The point defect $\mathrm{Ga_{Sn}}$ in SnZr$_{2}$HfSe$_{8}$ (No. 164) (1 in every 4 substituted) was studied in r2SCAN+D3(BJ) (remark: doubtful: the moment doesn't fit the electron count, so bands are partly filled on this k-mesh), where its net spin moment of the cell equals 0.790 μB and its largest spin moment on one atom equals 0.091 μB.

TiHoGe (No. 129) was studied in WC, where its net moment equals 1.3 μB per atom.

the Sn$_{2}$Ag$_{8}$Mg(110) surface (No. 12) (d$_{slab}$ = 7.9 Å) was studied in DFT (r2SCAN), where its calculated band gap equals 0.0 eV.

Within HISS, the MnPdSrGe$_{2}$(100) surface (No. 119) (d$_{slab}$ = 4.3 Å) is found to have a work function of 3.4 eV.

The (11-20) surface of LaPtAs (P-6m2) (4.3 Å film) was studied in DFT (r2SCAN), where its surface energy equals 1.2 J/m².

the BiIn$_{3}$Ag$_{2}$(110) surface (No. 42) (d$_{slab}$ = 9.9 Å) was studied in DFT (PBEsol), where its density of states within about 0.2 eV of the Fermi level equals 0.425 states/eV per atom.

Within DFT (r2SCAN), a neutral Ir-on-Al antisite (next to 6 Al, 4 Cu and 3 Ir) in IrAgCu2Al4 (P3m1) (32-atom cell) is found to have a mean outward shift of the defect site's first shell of neighbours of 0.029 Å and a largest shift of a host atom of 0.678 Å.

Within hybrid DFT (HSE06), the (100) surface of Ti2TaW2Mo4 (C2/m) (12.7 Å film) is found to have a work function of 4.2 eV.